crystal; space group; system; theory; result
orthorhombic zinc vanadium oxide (ZnV2O6); #60; -; r2SCAN; "OH adsorption free energy 2.19 eV; ΔG_O* − ΔG_OH* 2.42 eV; absolute difference between 1.6 eV and the free energy change of the OH-to-O step 0.82 eV"
SrZnBi2; I4/mmm; (112) surface; PBEsol; work function φ 3.6 eV
orthorhombic GeSi3Ti2; #59; -; PBEsol; "shear modulus μ 106 GPa; E 253 GPa"
tetragonal hafnium tantalum nitride (Hf4TaN4); #87; -; PBEsol; average volume per atom 12 Å³/atom
triclinic silver lead titanium oxide (AgPb27Ti2O33); #1; -; r2SCAN+rVV10; "ρ_calc 9.20 g/cm³; decomposition energy (negative if stable) 84 meV per atom; cohesive energy 4.39 eV atom⁻¹"
monoclinic Na2Zn2C12O12·2H2O; #14; -; r2SCAN; E_f -1.0 eV atom⁻¹
orthorhombic Cu-Ag compound Cu7Ag; #47; -; BEEF-vdW; "ρ_calc 8.69 g/cm³; DOS at the Fermi level 0.30 per eV per atom"
orthorhombic yttrium aluminum telluride (Y2AlTe); #63; -; r2SCAN; "shear modulus μ 40 GPa; E 99 GPa"